Relaxed structures from a DFT study of these cases:
- O on N's site with added H near the interface of Al2O3 on GaN(0001)
- O on N's site near the interface of Al2O3 on GaN(0001)

They can include metastable forms and reference structures, such as a clean host or a free molecule. Learned potentials proposed many of the starting structures, and made any amorphous part.

A periodic cell (Al52Ga75H5N74O80, charge +1, net moment 1 μB), relaxed in r2SCAN:
286
Lattice="11.4785 0 0 -0.4415 11.47 0 -0.3313 -0.3754 23.6772" pbc="T T T"
N 7.861 5.497 0.043
N 0.793 10.09 0.037
N 8.74 2.458 0.114
N 2.525 4.005 0.08
N 10.952 4.787 0.126
N 6.539 0.173 0.233
N 0.334 1.689 0.19
N 4.75 6.265 0.169
N 6.962 8.555 0.153
N 3.905 9.366 0.188
N 1.683 7.063 0.253
N 10.042 7.832 0.295
N 9.154 10.89 0.286
Ga 5.16 1.484 0.668
Ga 2.158 2.191 0.689
Ga 7.354 3.738 0.671
Ga 4.315 4.467 0.741
Ga 2.545 10.627 0.739
Ga 8.3 0.733 0.849
Ga 10.474 3.01 0.766
Ga 1.223 5.243 0.792
Ga 9.574 6.004 0.801
Ga 6.558 6.751 0.767
Ga 3.484 7.575 0.808
Ga 0.338 8.361 0.823
Ga 5.669 9.829 0.823
Ga 10.965 11.338 0.793
Ga 8.682 9.085 0.883
N 5.186 1.442 2.665
N 2.111 2.194 2.666
N 10.504 2.975 2.726
N 7.398 3.73 2.678
N 4.312 4.489 2.71
N 1.23 5.264 2.746
N 6.535 6.788 2.731
N 2.54 10.621 2.709
N 10.953 11.376 2.74
N 8.289 0.694 2.78
N 9.615 6.015 2.759
N 3.44 7.564 2.751
N 0.349 8.337 2.763
N 8.723 9.092 2.809
N 5.649 9.856 2.763
Ga 3.434 0.933 3.335
Ga 5.644 3.213 3.326
Ga 2.555 3.965 3.324
Ga 4.768 6.274 3.342
Ga 6.509 0.186 3.363
Ga 0.353 1.695 3.352
Ga 8.727 2.485 3.367
Ga 10.942 4.75 3.378
Ga 7.841 5.498 3.357
Ga 1.673 7.056 3.358
Ga 10.056 7.806 3.384
Ga 6.956 8.57 3.401
Ga 3.871 9.359 3.364
Ga 0.795 10.116 3.396
Ga 9.178 10.885 3.394
N 6.519 0.181 5.318
N 3.426 0.928 5.302
N 0.344 1.688 5.318
N 8.746 2.471 5.331
N 5.647 3.221 5.296
N 2.545 3.947 5.297
N 7.857 5.513 5.316
N 4.774 6.29 5.299
N 1.648 7.069 5.319
N 10.057 7.807 5.341
N 6.966 8.588 5.348
N 3.867 9.353 5.323
N 0.781 10.108 5.346
N 9.183 10.88 5.346
N 10.961 4.751 5.361
Ga 5.187 1.443 5.945
Ga 4.324 4.497 5.911
Ga 1.257 5.265 5.881
Ga 6.539 6.795 5.944
Ga 3.438 7.565 5.937
Ga 11.385 -0.087 5.99
Ga 8.289 0.68 5.959
Ga 2.1 2.178 5.963
Ga 10.512 2.956 5.977
Ga 7.41 3.735 5.95
Ga 9.613 6.027 5.963
Ga 0.329 8.333 5.978
Ga 8.741 9.093 5.972
Ga 5.636 9.869 5.955
Ga 2.544 10.623 5.97
H 2.899 5.742 6.806
N -0.077 -0.1 7.95
N 8.293 0.665 7.915
N 5.171 1.446 7.896
N 2.085 2.206 7.932
N 10.525 2.949 7.944
N 7.418 3.737 7.905
N 4.316 4.504 7.881
N 9.611 6.02 7.92
N 6.541 6.812 7.893
N 3.425 7.577 7.912
N 0.343 8.296 7.938
N 8.765 9.086 7.926
N 5.632 9.879 7.905
N 2.527 10.628 7.923
O 1.172 5.245 8.021
Ga 8.731 2.438 8.548
Ga 5.652 3.216 8.514
Ga 4.78 6.303 8.503
Ga 6.978 8.617 8.521
Ga 3.87 9.382 8.549
Ga 6.512 0.198 8.559
Ga 3.424 0.924 8.587
Ga 0.343 1.657 8.644
Ga 2.622 3.92 8.579
Ga 10.811 4.718 8.627
Ga 7.832 5.528 8.565
Ga 1.689 7.126 8.617
Ga 10.056 7.789 8.599
Ga 0.786 10.086 8.618
Ga 9.191 10.874 8.584
N 5.63 3.252 10.435
N 4.782 6.32 10.418
N 6.484 0.249 10.504
N 3.395 0.926 10.538
N 8.74 2.45 10.483
N 2.594 3.978 10.505
N 7.814 5.532 10.524
N 10.068 7.749 10.546
N 6.986 8.665 10.451
N 3.85 9.375 10.484
N 9.215 10.884 10.529
N 0.344 1.63 10.633
N 10.873 4.738 10.565
N 1.695 7.022 10.559
N 0.799 10.012 10.578
Ga 1.218 5.213 11.021
Ga 7.393 3.717 11.059
Ga 4.385 4.558 11.083
Ga 6.513 6.871 11.084
Ga 3.497 7.59 11.1
Ga 8.768 9.11 11.104
Ga 5.633 9.924 11.073
Ga 8.276 0.664 11.186
Ga 5.145 1.517 11.178
Ga 2.119 2.202 11.219
Ga 10.471 2.913 11.166
Ga 2.534 10.61 11.216
Ga 9.526 6.025 11.297
Ga 0.33 8.239 11.272
Ga -0.515 11.262 11.31
H 8.308 0.608 12.718
O 1.101 5.037 12.841
O 6.585 7.39 12.842
O 4.78 1.945 12.944
O 7.315 3.367 12.876
O 4.774 4.782 12.916
O 3.879 7.51 12.894
O 9.076 8.96 12.927
O 5.328 10.004 12.882
O 1.835 2.465 13.043
O 10.393 3.008 13.088
O 9.034 6.13 13.142
O -0.248 10.705 13.098
O 2.552 10.834 13.09
O 0.229 7.85 13.163
Al 8.142 7.675 13.68
Al 5.603 3.309 13.754
Al 0.507 3.599 13.807
Al 5.296 8.393 13.82
Al 8.72 2.905 13.9
Al 4.033 6.069 13.925
Al 0.842 6.383 13.954
Al 4.158 10.906 13.951
Al 10.567 9.202 14.087
Al 1.132 11.134 14.316
Al 2.849 2.399 14.525
O 8.656 1.33 14.752
O -0.282 5.228 14.833
O 2.434 6.196 14.764
Al 9.344 5.738 14.928
O 6.965 8.629 14.859
O 5.54 0.48 15.012
O 4.124 3.6 14.994
O 4.25 9.429 14.979
O 5.085 6.865 15.065
O 9.65 7.629 15.103
O 3.055 0.737 15.207
O 0.423 0.782 15.185
O 6.66 2.98 15.224
O 8.977 4.021 15.191
O 0.707 9.615 15.232
O 9.44 10.251 15.223
Al 10.148 0.507 15.379
O 1.369 3.142 15.358
Al 7.029 1.176 15.598
O 7.53 5.949 15.651
Al 7.958 9.648 15.952
Al 6.502 7.324 16.135
Al 7.459 4.228 16.293
Al 4.506 0.847 16.505
Al 2.429 6.505 16.511
Al 0.63 1.987 16.643
Al -0.149 5.085 16.644
O 7.254 11.102 16.567
Al 4.338 3.968 16.727
Al 4.075 9.17 16.671
O 10.327 1.467 16.84
O 2.597 8.225 16.849
O 0.743 6.54 16.872
Al 0.973 9.083 16.892
O 9.733 5.832 16.96
Al 9.618 7.617 17.032
O 7.967 8.275 17.087
O 6.149 1.451 17.211
O 3.808 2.371 17.276
O 5.917 4.532 17.365
O 3.218 5.216 17.415
O 5.329 8.062 17.355
O 10.759 8.913 17.438
O 0.019 3.576 17.512
O 3.98 10.764 17.466
O 8.5 3.829 17.776
Al 9.545 2.462 18.035
Al 7.139 0.375 18.088
O 1.513 1.401 18.124
O 1.551 9.855 18.474
Al 9.056 5.367 18.702
O 8.489 1.192 18.767
Al 3.288 2.321 18.965
O 9.692 7.224 19.004
Al 5.069 7.682 19.069
Al 10.268 9.317 19.12
Al 1.531 -0.02 19.207
Al 5.887 4.64 19.196
O 5.904 10.801 19.26
O -0.632 11.032 19.31
Al 0.308 3.477 19.387
O 2.134 3.681 19.361
Al 2.922 5.326 19.378
O 4.643 6.014 19.422
O 3.744 8.818 19.43
O 8.678 10.129 19.363
Al 4.09 10.658 19.367
O 10.559 2.207 19.501
O 10.703 4.966 19.453
O 1.665 6.646 19.453
O 3.392 0.607 19.605
Al 9.861 0.51 19.686
O 4.804 3.272 19.666
O 7.528 5.211 19.707
Al 1.939 8.45 19.652
Al -0.202 6.673 19.824
O 6.497 8.098 19.942
Al 7.11 9.692 19.871
O 0.108 8.509 20.083
O 1.578 -0.28 21.14
O 6.729 2.084 21.345
O 0.531 3.625 21.316
O 3.038 5.144 21.307
O 3.977 10.625 21.33
O 9.324 0.634 21.419
Al 5.236 2.939 21.547
O 5.801 4.771 21.535
O 2.035 8.649 21.475
O 3.404 2.289 21.557
O 8.958 3.859 21.583
Al 7.598 5.132 21.647
O 10.781 6.322 21.564
O 7.237 9.761 21.642
Al 3.163 0.46 21.674
O 8.017 6.92 21.73
O 4.827 7.643 21.747
O 10.022 9.264 21.747
Al 0.472 9.593 21.764
Al 8.344 2.134 21.899
Al 2.232 3.645 21.861
Al 10.603 4.521 21.916
Al 6.629 8.071 21.888
Al 4.476 5.898 21.982
Al 3.662 9.005 22.008
Al 9.624 7.528 22.144
Al 8.761 10.48 22.143
H -0.024 1.293 22.845
H 6.244 -0.231 22.889
H 1.348 6.714 22.91
N 3.093 0.51 23.652
N 5.262 2.864 23.652

A periodic cell (Al52Ga75H5N74O80, charge +1, net moment 1 μB), relaxed in r2SCAN:
286
Lattice="11.4785 0 0 -0.4415 11.47 0 -0.3313 -0.3754 23.6772" pbc="T T T"
N 7.857 5.498 0.04
N 0.794 10.085 0.039
N 8.737 2.457 0.109
N 2.525 4.005 0.08
N 10.95 4.787 0.125
N 6.538 0.172 0.233
N 0.335 1.686 0.187
N 4.747 6.266 0.171
N 6.962 8.555 0.154
N 3.904 9.364 0.192
N 1.683 7.062 0.255
N 10.044 7.834 0.295
N 9.153 10.89 0.285
Ga 5.159 1.483 0.668
Ga 2.158 2.191 0.689
Ga 7.353 3.738 0.669
Ga 4.315 4.468 0.741
Ga 2.544 10.626 0.741
Ga 8.298 0.732 0.847
Ga 10.472 3.006 0.757
Ga 1.223 5.243 0.791
Ga 9.57 6.006 0.794
Ga 6.554 6.751 0.769
Ga 3.481 7.573 0.816
Ga 0.341 8.357 0.831
Ga 5.668 9.828 0.824
Ga 10.965 11.334 0.791
Ga 8.682 9.085 0.883
N 5.185 1.442 2.665
N 2.112 2.198 2.667
N 10.501 2.969 2.715
N 7.398 3.729 2.676
N 4.315 4.491 2.708
N 1.227 5.262 2.745
N 9.606 6.02 2.749
N 6.529 6.789 2.733
N 2.54 10.621 2.711
N 10.953 11.369 2.736
N 8.287 0.692 2.778
N 3.435 7.561 2.76
N 0.354 8.327 2.773
N 8.722 9.092 2.809
N 5.647 9.855 2.765
Ga 3.433 0.934 3.336
Ga 0.353 1.692 3.341
Ga 5.644 3.213 3.326
Ga 2.559 3.97 3.324
Ga 6.507 0.185 3.363
Ga 8.726 2.483 3.364
Ga 10.931 4.749 3.352
Ga 7.836 5.499 3.354
Ga 4.765 6.274 3.351
Ga 1.673 7.044 3.385
Ga 10.055 7.805 3.384
Ga 6.955 8.57 3.401
Ga 3.869 9.358 3.368
Ga 0.796 10.111 3.398
Ga 9.178 10.884 3.393
N 6.517 0.18 5.318
N 3.423 0.932 5.304
N 0.344 1.672 5.301
N 8.743 2.468 5.329
N 5.65 3.22 5.295
N 2.572 3.979 5.297
N 10.916 4.761 5.321
N 7.845 5.516 5.314
N 4.762 6.291 5.312
N 10.06 7.809 5.341
N 6.966 8.588 5.348
N 3.863 9.35 5.326
N 0.785 10.095 5.348
N 9.183 10.879 5.346
N 1.66 7.023 5.36
Ga 5.187 1.444 5.945
Ga 7.411 3.735 5.948
Ga 4.335 4.502 5.914
Ga 1.22 5.227 5.882
Ga 6.532 6.798 5.947
Ga 3.437 7.562 5.947
Ga 11.388 -0.096 5.987
Ga 8.287 0.677 5.958
Ga 2.101 2.192 5.96
Ga 10.511 2.953 5.965
Ga 9.597 6.035 5.956
Ga 0.338 8.316 5.984
Ga 8.742 9.094 5.972
Ga 5.634 9.868 5.955
Ga 2.544 10.624 5.971
H 0.804 3.534 6.832
N -0.075 -0.097 7.949
N 8.293 0.665 7.915
N 5.175 1.45 7.896
N 7.414 3.741 7.903
N 4.304 4.518 7.866
N 9.619 6.022 7.914
N 6.544 6.813 7.895
N 3.426 7.565 7.901
N 0.345 8.304 7.943
N 8.767 9.088 7.925
N 5.633 9.879 7.905
N 2.531 10.623 7.924
N 2.1 2.194 7.951
N 10.514 2.949 7.958
O 1.229 5.301 8.015
Ga 5.639 3.23 8.507
Ga 4.777 6.303 8.498
Ga 6.979 8.618 8.521
Ga 3.872 9.368 8.544
Ga 6.512 0.199 8.558
Ga 3.438 0.912 8.595
Ga 8.716 2.439 8.553
Ga 2.631 3.929 8.579
Ga 10.823 4.729 8.626
Ga 7.836 5.529 8.563
Ga 1.7 7.141 8.619
Ga 10.061 7.794 8.598
Ga 0.788 10.089 8.62
Ga 9.192 10.876 8.584
Ga 0.345 1.652 8.652
N 5.63 3.257 10.43
N 4.784 6.322 10.415
N 6.487 0.251 10.504
N 3.4 0.925 10.544
N 8.74 2.452 10.486
N 2.597 3.981 10.505
N 7.819 5.534 10.522
N 10.071 7.752 10.546
N 6.989 8.668 10.45
N 3.854 9.375 10.481
N 9.218 10.886 10.529
N 0.346 1.632 10.637
N 10.882 4.743 10.56
N 1.7 7.031 10.564
N 0.802 10.017 10.58
Ga 1.226 5.221 11.021
Ga 7.392 3.721 11.058
Ga 4.388 4.562 11.084
Ga 6.516 6.873 11.081
Ga 3.502 7.592 11.102
Ga 8.77 9.112 11.104
Ga 5.634 9.925 11.07
Ga 8.278 0.665 11.187
Ga 5.15 1.521 11.177
Ga 2.124 2.205 11.219
Ga 10.473 2.917 11.164
Ga 2.539 10.609 11.218
Ga 9.53 6.029 11.296
Ga 0.333 8.244 11.274
Ga -0.513 11.264 11.313
H 8.31 0.607 12.719
O 1.101 5.04 12.84
O 6.589 7.39 12.84
O 4.784 1.949 12.942
O 7.316 3.371 12.875
O 4.776 4.785 12.917
O 3.884 7.512 12.896
O 9.079 8.963 12.927
O 5.332 10.003 12.88
O 1.838 2.469 13.043
O 10.394 3.013 13.085
O 9.039 6.131 13.141
O -0.246 10.708 13.1
O 2.555 10.833 13.093
O 0.23 7.854 13.165
Al 8.145 7.676 13.679
Al 5.604 3.312 13.754
Al 0.508 3.603 13.807
Al 5.301 8.392 13.819
Al 8.721 2.908 13.898
Al 4.035 6.071 13.927
Al 4.163 10.903 13.949
Al 0.843 6.386 13.955
Al 10.569 9.205 14.088
Al 1.134 11.137 14.319
Al 2.848 2.402 14.527
O 8.657 1.332 14.751
O -0.281 5.229 14.833
O 2.436 6.198 14.764
Al 9.345 5.739 14.929
O 6.968 8.629 14.858
O 5.539 0.481 15.011
O 4.124 3.602 14.995
O 4.255 9.429 14.979
O 5.088 6.865 15.066
O 9.65 7.63 15.104
O 3.053 0.74 15.209
O 0.423 0.784 15.185
O 6.66 2.982 15.224
O 8.979 4.022 15.19
O 0.709 9.617 15.234
O 9.441 10.252 15.223
Al 10.148 0.509 15.379
O 1.368 3.145 15.359
Al 7.029 1.177 15.597
O 7.532 5.95 15.652
Al 7.959 9.649 15.952
Al 6.504 7.325 16.136
Al 7.459 4.229 16.293
Al 4.505 0.848 16.504
Al 2.43 6.506 16.511
Al 0.629 1.989 16.644
Al -0.147 5.087 16.644
O 7.254 11.102 16.566
Al 4.338 3.969 16.728
Al 4.077 9.171 16.671
O 10.326 1.469 16.84
O 2.599 8.226 16.848
O 0.743 6.542 16.871
Al 0.974 9.083 16.893
O 9.735 5.832 16.96
Al 9.618 7.617 17.033
O 7.968 8.276 17.087
O 6.148 1.452 17.209
O 3.808 2.372 17.275
O 5.917 4.533 17.365
O 3.218 5.217 17.415
O 5.331 8.062 17.355
O 10.76 8.913 17.439
O 0.02 3.578 17.512
O 3.98 10.765 17.466
O 8.5 3.83 17.776
Al 9.543 2.462 18.035
Al 7.138 0.375 18.087
O 1.513 1.402 18.125
O 1.551 9.855 18.474
Al 9.056 5.368 18.703
O 8.488 1.191 18.766
Al 3.286 2.32 18.964
O 9.692 7.225 19.004
Al 5.069 7.682 19.069
Al 10.269 9.317 19.121
Al 1.531 -0.02 19.208
Al 5.886 4.641 19.196
O 5.903 10.8 19.259
O -0.633 11.032 19.31
Al 0.307 3.477 19.388
O 2.133 3.681 19.362
Al 2.922 5.325 19.379
O 4.642 6.015 19.422
O 3.744 8.818 19.43
O 8.678 10.129 19.363
Al 4.09 10.658 19.368
O 10.558 2.208 19.5
O 10.702 4.966 19.455
O 1.665 6.647 19.452
O 3.391 0.606 19.606
Al 9.86 0.509 19.685
O 4.802 3.273 19.666
O 7.527 5.213 19.707
Al 1.94 8.45 19.653
Al -0.202 6.673 19.824
O 6.497 8.097 19.942
Al 7.109 9.692 19.871
O 0.108 8.509 20.084
O 1.577 -0.281 21.141
O 6.726 2.085 21.341
O 0.53 3.624 21.315
O 3.037 5.144 21.307
O 3.976 10.624 21.331
O 9.322 0.635 21.418
Al 5.234 2.939 21.545
O 5.799 4.771 21.534
O 2.036 8.647 21.476
O 3.402 2.288 21.557
O 8.956 3.859 21.582
Al 7.596 5.133 21.646
O 10.782 6.322 21.565
O 7.236 9.761 21.642
Al 3.162 0.459 21.675
O 8.018 6.921 21.731
O 4.827 7.644 21.747
O 10.023 9.266 21.746
Al 0.472 9.591 21.765
Al 8.341 2.134 21.896
Al 2.231 3.645 21.861
Al 10.602 4.521 21.914
Al 6.628 8.071 21.889
Al 4.474 5.898 21.983
Al 3.661 9.004 22.012
Al 9.625 7.53 22.145
Al 8.76 10.481 22.142
H -0.019 1.288 22.843
H 6.242 -0.234 22.889
H 1.349 6.716 22.911
N 3.092 0.509 23.653
N 5.26 2.863 23.65

A periodic cell (Al52Ga75H5N74O80), relaxed in r2SCAN:
286
Lattice="11.4785 0 0 -0.4415 11.47 0 -0.3313 -0.3754 23.6772" pbc="T T T"
N 7.864 5.508 0.032
N 0.797 10.099 0.025
N 8.741 2.468 0.101
N 2.529 4.017 0.074
N 10.956 4.798 0.116
N 6.968 8.563 0.146
N 6.543 0.182 0.221
N 0.339 1.698 0.178
N 4.755 6.274 0.16
N 1.689 7.075 0.244
N 3.912 9.376 0.18
N 10.047 7.843 0.283
N 9.159 10.897 0.275
Ga 5.165 1.495 0.664
Ga 2.162 2.203 0.689
Ga 7.357 3.749 0.667
Ga 4.318 4.479 0.741
Ga 2.549 10.636 0.732
Ga 8.304 0.741 0.84
Ga 10.477 3.019 0.756
Ga 1.227 5.255 0.791
Ga 9.578 6.015 0.794
Ga 6.561 6.759 0.769
Ga 3.491 7.584 0.805
Ga 0.344 8.37 0.82
Ga 5.676 9.838 0.819
Ga 10.969 11.347 0.786
Ga 8.689 9.093 0.881
N 5.192 1.454 2.653
N 2.116 2.209 2.658
N 10.503 2.981 2.707
N 7.396 3.742 2.667
N 4.314 4.5 2.702
N 1.233 5.278 2.736
N 9.615 6.025 2.744
N 6.537 6.794 2.73
N 3.451 7.574 2.741
N 2.545 10.63 2.695
N 10.956 11.384 2.726
N 8.292 0.698 2.765
N 0.354 8.346 2.754
N 8.729 9.098 2.804
N 5.657 9.864 2.754
Ga 3.44 0.943 3.326
Ga 0.356 1.705 3.343
Ga 5.643 3.226 3.33
Ga 2.558 3.982 3.335
Ga 6.513 0.195 3.359
Ga 8.723 2.492 3.355
Ga 10.941 4.757 3.366
Ga 7.847 5.507 3.362
Ga 4.77 6.279 3.354
Ga 1.683 7.071 3.36
Ga 10.062 7.809 3.388
Ga 6.962 8.576 3.402
Ga 3.877 9.37 3.36
Ga 0.799 10.127 3.392
Ga 9.184 10.893 3.392
N 6.52 0.187 5.307
N 3.434 0.938 5.28
N 0.348 1.698 5.296
N 8.727 2.473 5.304
N 5.638 3.235 5.293
N 2.544 3.987 5.298
N 10.955 4.751 5.327
N 7.865 5.52 5.318
N 4.766 6.289 5.311
N 1.679 7.08 5.306
N 10.069 7.803 5.34
N 6.972 8.589 5.345
N 3.876 9.367 5.31
N 0.787 10.119 5.336
N 9.189 10.884 5.341
Ga 5.189 1.453 5.943
Ga 2.109 2.196 5.947
Ga 4.307 4.502 5.94
Ga 1.244 5.295 5.858
Ga 3.45 7.58 5.936
Ga -0.085 -0.071 5.992
Ga 8.29 0.684 5.955
Ga 10.496 2.958 5.952
Ga 7.404 3.741 5.952
Ga 9.631 6.016 5.986
Ga 6.541 6.795 5.952
Ga 0.346 8.338 5.974
Ga 8.753 9.092 5.974
Ga 5.642 9.876 5.953
Ga 2.551 10.636 5.964
O 1.304 5.431 7.788
N -0.073 -0.078 7.946
N 8.283 0.651 7.906
N 5.18 1.453 7.89
N 2.116 2.163 7.885
N 10.449 2.91 7.883
N 7.391 3.744 7.902
N 4.25 4.509 7.886
N 9.676 5.975 7.942
N 6.556 6.803 7.897
N 3.454 7.587 7.886
N 0.347 8.33 7.928
N 8.777 9.077 7.923
N 5.641 9.881 7.899
N 2.539 10.621 7.913
Ga 8.702 2.435 8.531
Ga 5.608 3.244 8.509
Ga 4.772 6.288 8.491
Ga 6.985 8.615 8.513
Ga 3.88 9.374 8.536
Ga 6.51 0.202 8.554
Ga 3.431 0.923 8.569
Ga 0.348 1.716 8.624
Ga 2.499 3.928 8.603
Ga 7.868 5.52 8.566
Ga 1.712 7.153 8.565
Ga 10.076 7.77 8.593
Ga 0.786 10.108 8.607
Ga 9.2 10.88 8.573
Ga 10.923 4.633 8.665
H 0.813 3.744 9.182
N 5.643 3.26 10.434
N 4.785 6.333 10.41
N 6.988 8.681 10.444
N 6.483 0.256 10.501
N 3.399 0.933 10.529
N 8.743 2.454 10.474
N 7.803 5.547 10.526
N 1.687 7.01 10.524
N 10.06 7.766 10.543
N 3.849 9.375 10.476
N 9.217 10.896 10.519
N 0.345 1.637 10.636
N 2.657 3.998 10.567
N 0.801 10.019 10.571
N 10.818 4.785 10.653
Ga 7.402 3.724 11.05
Ga 1.211 5.191 11.014
Ga 4.411 4.573 11.096
Ga 6.507 6.888 11.067
Ga 3.484 7.585 11.081
Ga 8.772 9.125 11.089
Ga 5.628 9.931 11.064
Ga 8.279 0.674 11.175
Ga 5.144 1.531 11.168
Ga 2.126 2.223 11.208
Ga 10.473 2.931 11.164
Ga 0.333 8.235 11.243
Ga 2.536 10.619 11.199
Ga 9.506 6.048 11.313
Ga -0.51 11.277 11.295
H 8.31 0.61 12.709
O 6.561 7.421 12.829
O 4.787 1.952 12.948
O 7.328 3.371 12.875
O 4.815 4.806 12.935
O 1.132 5.032 12.853
O 3.858 7.514 12.887
O 9.068 8.976 12.921
O 5.315 10.019 12.876
O 1.835 2.449 13.05
O 10.402 2.999 13.103
O -0.254 10.71 13.092
O 2.548 10.85 13.081
O 8.993 6.16 13.159
O 0.227 7.853 13.15
Al 5.616 3.321 13.747
Al 8.115 7.702 13.663
Al 0.52 3.594 13.796
Al 5.273 8.409 13.805
Al 8.733 2.918 13.896
Al 4.03 6.08 13.924
Al 0.846 6.387 13.939
Al 4.151 10.931 13.942
Al 10.564 9.205 14.07
Al 1.128 11.143 14.294
Al 2.856 2.406 14.519
O 8.659 1.346 14.756
O -0.291 5.254 14.827
O 2.43 6.212 14.773
Al 9.333 5.763 14.922
O 6.96 8.646 14.857
O 5.548 0.484 15.014
O 4.122 3.611 14.993
O 4.233 9.446 14.971
O 5.076 6.889 15.062
O 9.658 7.649 15.11
O 3.066 0.746 15.206
O 0.428 0.791 15.175
O 6.656 2.993 15.23
O 8.975 4.041 15.189
O 0.714 9.632 15.227
O 9.443 10.261 15.216
Al 10.152 0.515 15.365
O 1.37 3.154 15.363
Al 7.032 1.19 15.596
O 7.522 5.963 15.665
Al 7.962 9.661 15.946
Al 6.497 7.342 16.128
Al 7.461 4.24 16.294
Al 4.51 0.855 16.5
Al 2.418 6.506 16.518
Al 0.63 1.986 16.633
Al -0.164 5.081 16.63
O 7.259 11.113 16.566
Al 4.343 3.976 16.723
Al 4.066 9.176 16.661
O 10.332 1.451 16.841
O 0.744 6.507 16.915
O 2.585 8.231 16.854
Al 0.977 9.121 16.889
O 9.727 5.847 16.963
Al 9.623 7.633 17.023
O 7.971 8.293 17.086
O 6.15 1.459 17.212
O 3.813 2.38 17.275
O 5.92 4.537 17.369
O 3.232 5.227 17.417
O 5.326 8.076 17.351
O 10.771 8.924 17.439
O -0.017 3.568 17.505
O 3.98 10.77 17.462
O 8.506 3.836 17.775
Al 9.568 2.478 18.023
Al 7.15 0.389 18.084
O 1.513 1.409 18.117
O 1.56 9.875 18.473
Al 9.059 5.379 18.695
O 8.497 1.211 18.76
Al 3.294 2.334 18.962
O 9.699 7.245 19.007
Al 5.072 7.694 19.064
Al 10.268 9.319 19.122
Al 1.532 -0.006 19.207
Al 5.891 4.652 19.196
O 2.132 3.693 19.345
O 5.908 10.814 19.254
O -0.63 11.036 19.312
Al 0.31 3.487 19.383
O 10.707 4.978 19.447
Al 2.93 5.334 19.372
O 4.649 6.028 19.422
O 3.749 8.83 19.427
O 8.68 10.141 19.353
Al 4.093 10.671 19.359
O 10.568 2.213 19.503
O 1.679 6.658 19.46
O 3.396 0.62 19.6
Al 1.947 8.462 19.647
Al 9.863 0.519 19.677
O 4.803 3.286 19.665
O 7.534 5.225 19.702
Al -0.191 6.683 19.812
O 6.502 8.107 19.933
Al 7.112 9.702 19.862
O 0.12 8.52 20.077
O 1.582 -0.266 21.135
O 6.731 2.098 21.333
O 0.537 3.639 21.308
O 3.046 5.148 21.3
O 3.982 10.638 21.323
O 9.323 0.643 21.41
O 3.404 2.3 21.549
Al 5.239 2.951 21.547
O 5.807 4.782 21.524
O 2.043 8.665 21.468
O 8.963 3.869 21.574
Al 7.603 5.143 21.644
O 10.789 6.333 21.555
O 7.239 9.771 21.633
Al 3.168 0.472 21.672
O 8.023 6.931 21.721
O 4.833 7.654 21.738
O 10.025 9.274 21.73
Al 0.478 9.604 21.757
Al 8.346 2.145 21.89
Al 2.235 3.656 21.863
Al 10.608 4.533 21.91
Al 6.634 8.08 21.884
Al 4.481 5.908 21.975
Al 3.669 9.018 22.003
Al 9.63 7.538 22.134
Al 8.764 10.489 22.135
H -0.014 1.301 22.834
H 6.246 -0.224 22.877
H 1.355 6.726 22.901
N 3.097 0.521 23.644
N 5.264 2.876 23.64
